{"formula": "Y6C2PSe3", "sg": "C2/m", "xc": "r²SCAN", "Y 4d orbital occupancy per atom": 1.9, "C 2p orbital occupancy per atom": 3.4, "centroid of the occupied C 2p PDOS (E_F = 0) [eV]": -1.95, "P 3p orbital occupancy per atom": 4.0, "centroid of the occupied P 3p PDOS (E_F = 0) [eV]": -3.11, "Se 4p orbital occupancy per atom": 4.7}
{"formula": "BaPtSbO6", "sg": "P312", "xc": "r²SCAN", "modulus of rigidity [GPa]": 36.8, "Young modulus [GPa]": 97.9, "Poisson coefficient": 0.33, "mass per unit volume [g cm⁻³]": 6.48, "incompressibility K [GPa]": 90.1, "universal anisotropic index": 1.2}
{"formula": "V3Mn3Si2", "sg": "R32", "xc": "r²SCAN", "electric field gradient V_zz at V [×10²¹ V/m²]": 0.95, "EFG asymmetry (V)": 0.76, "absolute value of the nuclear quadrupole coupling constant of vanadium [MHz]": 1.20, "position of the highest-frequency peak in the vanadium NQR spectrum [MHz]": 0.241, "electric field gradient V_zz at Mn [×10²¹ V/m²]": 1.37, "EFG asymmetry (Mn)": 0.04}
{"formula": "C22H26Cd2N8O18", "sg": "P-1", "xc": "r²SCAN", "bandgap (r2SCAN, SOC not included) [eV]": 2.45}
{"formula": "Zr5Co4Ru", "sg": "P4/mmm", "xc": "r²SCAN", "Bader volume averaged over Zr sites [Å^3]": 14.2, "Bader volume averaged over Co sites [Å^3]": 18.6, "Bader volume averaged over Ru sites [Å^3]": 21.8}
{"formula": "Hf3NbFe2", "sg": "P4/mmm", "xc": "r²SCAN", "plasma energy ħω_p [eV]": 3.72, "root-mean-square Fermi velocity [×10⁵ m/s]": 4.04, "bulk resistivity × electron mean free path [×10⁻¹⁶ Ω m²]": 15.3, "ħω_p,min [eV]": 1.71, "ω_p,max [eV]": 4.40, "ρ_0λ along the best axis [×10⁻¹⁶ Ω m²]": 11.2}
{"formula": "Ag2AuSbS4", "sg": "Pmn21", "xc": "HSE06", "theoretical lowest direct bandgap [eV]": 1.52, "theoretical band gap with SOC [eV]": 1.49, "theoretical min. direct gap (incl. SOC) [eV]": 1.52}
{"formula": "Y5Ir3", "sg": "P63/mcm", "xc": "r²SCAN", "worst-axis ρ_0λ [×10⁻¹⁶ Ω m²]": 36.6}
{"formula": "C10H6CaN4O4", "sg": "I41/amd", "xc": "r2SCAN+rVV10 shifted to the HSE06 gap", "static index of refraction (electronic only)": 1.72, "ε_∞": 2.95, "589 nm refractive index": 1.75, "Δn (long-wavelength limit)": 0.148, "double refraction for 589 nm light": 0.162, "Abbe number": 31}
{"formula": "TiNi3Zn2", "sg": "P-3m1", "xc": "r²SCAN", "magnetization M [Bohr magnetons per atom]": 0.01}
{"formula": "La2InAl5", "sg": "Amm2", "xc": "r²SCAN", "La 5d orbital occupancy per atom": 2.4, "centroid of the occupied La 5d PDOS (E_F = 0) [eV]": -1.83, "La 4f orbital occupancy per atom": 0.1, "centroid of the occupied La 4f PDOS (E_F = 0) [eV]": -1.21, "In 5s orbital occupancy per atom": 1.0, "centroid of the occupied In 5s PDOS (E_F = 0) [eV]": -5.48}
{"formula": "K3NiPd3O8", "sg": "C2/m", "xc": "r2SCAN+U", "mean Ni spin magnetic moment including the spin polarization it induces [Bohr magnetons]": 2}
{"formula": "La8AuSn2", "sg": "C2/m", "xc": "r²SCAN", "La 5d orbital occupancy per atom": 2.2, "centroid of the occupied La 5d PDOS (E_F = 0) [eV]": -1.28, "La 4f orbital occupancy per atom": 0.1, "centroid of the occupied La 4f PDOS (E_F = 0) [eV]": -1.03, "Au 5d orbital occupancy per atom": 9.5, "centroid of the occupied Au 5d PDOS (E_F = 0) [eV]": -5.16}
{"formula": "CuAuAl2Te4", "sg": "I-4", "xc": "r2SCAN+rVV10", "band gap pressure coefficient [meV/GPa]": 96.4, "theoretical change in band gap per unit volumetric strain [eV]": -5.67, "theoretical volume deformation potential of the minimum direct band gap [eV]": -5.67, "incompressibility K [GPa]": 58.8}
{"formula": "Zr2Sn3", "sg": "C2/m", "xc": "r²SCAN", "imaginary part of the interband dielectric function at 3 eV": 22, "imaginary part of the interband dielectric function at 5 eV": 10}
{"formula": "Ba5SiBi2", "sg": "Pnma", "xc": "r2SCAN shifted to the HSE06 gap + spin-orbit coupling", "RI at 589 nm (along a)": 3.46, "b-axis refractive index at 589 nm": 3.00, "refractive index along the c axis at 589 nm": 3.14}